Calculated properties

DFT-PBEsol run on Y₂TaNbO₈ (I4̄), 1/1 superlattice finished: atomic volume = 12.1 Å³/atom
DFT-PBEsol run on Sc₂SeSF₂ (P4mm), 1/1 superlattice finished: effective mass of electrons = 0.45 m₀
DFT-r2SCAN run on YCoFeSiGe (P4̄m2), 1/1 superlattice finished: atomic volume = 15.1 Å³/atom
DFT-r2SCAN run on Nb₃V₃Ru₂ (C2/m), 2/2 superlattice finished: E_form = -0.24 eV/atom
DFT-r2SCAN run on CVMo (P3m1), 3/3 superlattice finished: electronic density of states near the Fermi level (within about 0.4 eV) = 0.515 states/eV per atom
DFT-HSE06 run on VSnO4 (P-421m), 2 + 2 superlattice (remark: doubtful: it includes the strain energy of another functional's geometry) finished: E_form = -2.11 eV/atom
PBEsol+DMFT run on IrCo4 (C2/m) finished: calculated band-gap energy = 0.00 eV
optB88-vdW run on Zr₂CuAs₂ (P6₃/mmc) finished: electronic density of states near the Fermi level (within about 0.4 eV) = 0.520 states/eV per atom